As-on-Al substitution close to the Al2O3/In0.5Ga0.5As(001) interface, In0.5Ga0.5As cation-terminated, 1.5 Å into the amorphous Al2O3 from interface 1, the upper cation-terminated (001) face of In0.5Ga0.5As against Al2O3, at a site bonded to 4 O
functional: HISS
remark: one site in one model; one charge is only metastable; not converged with the cell's size; the same calculation in HSE06 missed its lab check
trap energy ET − EV for the 0/-1 transition, with respect to the In0.5Ga0.5As valence band: 1.79 eV